First-principles data

crystal  space group  system  functional  remark  result  measured
CaO₄Sr  I4₁/a, tetragonal  -  HSE06  -  formation enthalpy -1.93 eV atom⁻¹  -
F₄NaTi  P2₁/c, monoclinic  -  HSE06  -  calculated lowest direct bandgap 3.61 eV  -
LiU3Sb5  P63/mcm  -  r2SCAN+rVV10  -  mass per unit volume 9.76 g/cm^3; E_hull (compound itself excluded from the hull) -30 meV per atom; cohesive energy of the solid 4.36 eV atom⁻¹; N(E_F) 0.81 per eV per atom  -
thortveitite-type Mn₂O₇P₂  C2/m, monoclinic  -  PBE  -  maximum atomic magnetic moment μ_max 4.15 μB; magnetisation μ_0M 0.00 T; energy advantage of parallel spin alignment over the best alternative arrangement -15 meV per magnetic atom  -
F₄PdRa  Cmc2₁, orthorhombic  -  r2SCAN  -  maximum atomic magnetic moment μ_max 1.30 μB; magnetisation μ_0M 0.00 T; energy advantage of parallel spin alignment over the best alternative arrangement -160 meV per magnetic atom  -
MnRuSn4  I422  -  r2SCAN  the magnetic order is undecided  maximum atomic magnetic moment μ_max 3.55 μB; magnetisation μ_0M 0.00 T; magnitude of the spin polarisation of the Fermi-level density of states 0.0 %; energy advantage of parallel spin alignment over the best alternative arrangement -1 meV per magnetic atom  -
LuAsO4  Cmcm  -  PBE  -  calculated lowest direct bandgap 3.47 eV  -
NaSnC4  P-3m1  -  r2SCAN+rVV10  -  volume 15.9 Å^3/atom  -
BaF₆HgPb  P-6, hexagonal  -  PBE0  -  calculated lowest direct bandgap 5.41 eV; mass per unit volume 7.96 g/cm^3  -
ZnMnO3  R3c  -  PBE  -  formation enthalpy -1.50 eV atom⁻¹  -
IOSm  P4/nmm, tetragonal  -  PBE  -  volume 28.2 Å^3/atom  -
B₂BaS₄  Cc, monoclinic  -  PBE  -  mass per unit volume 3.07 g/cm^3; E_hull (compound itself excluded from the hull) -34 meV per atom; cohesive energy of the solid 4.80 eV atom⁻¹  -
Ba2CuNbO6  I4/mmm  no spin  r2SCAN  -  volume 13.6 Å^3/atom  -
Ca2PF  Pmmn  -  r2SCAN  -  volume 21.2 Å^3/atom  -
LaOScSe₂  C2/m, monoclinic  -  r2SCAN+rVV10  -  total magnetic moment per atom 0.00 μ_B/atom  -
F₃Mo  Cmmm, orthorhombic  -  HSE06  -  calculated lowest direct bandgap 3.91 eV; mass per unit volume 3.90 g/cm^3  F3Mo (hexagonal, R-3c): density = 4.64 g/cm³ (298 K)
AsCoMn  P-62m, hexagonal  -  r2SCAN  -  maximum atomic magnetic moment μ_max 3.67 μB; magnetisation μ_0M 1.27 T; magnitude of the spin polarisation of the Fermi-level density of states 5 %; energy advantage of parallel spin alignment over the best alternative arrangement 9 meV per magnetic atom  -
GaIr₆Sc  Fm-3m, cubic  -  PBE  -  total magnetic moment per atom 0.00 μ_B/atom  -
Cs2PtTe3  C2/m  -  HSE06  -  calculated energy gap 0.00 eV  -
NiMn2OsO6  P1  -  r2SCAN+U  -  total magnetic moment per atom 0.00 μ_B/atom  -
GePtSr  Pnma, orthorhombic  -  PBE  -  mass per unit volume 8.91 g/cm^3; E_hull (compound itself excluded from the hull) 106 meV per atom; cohesive energy of the solid 4.42 eV atom⁻¹; N(E_F) 0.52 per eV per atom  -
NiF3  P312  -  r2SCAN  -  volume 10.1 Å^3/atom  -
AsSbSe₂Te  R3m, rhombohedral  -  HSE06+D3  -  total magnetic moment per atom 0.00 μ_B/atom  -
MgN₂Ti  R-3m, rhombohedral  -  r2SCAN+rVV10  -  volume 9.7 Å^3/atom  -